Crystal	Case	Method	min. d(W–H), adsorbate W to surface H [Å]	Largest change in W–Cl bond distance upon adsorption [Å]
WCl5 adsorbed on silicon (100)-(2×1) terminated with one H per dimer atom	molecular adsorbate, areal density 0.85 nm⁻²	r2SCAN+rVV10	1.92	0.057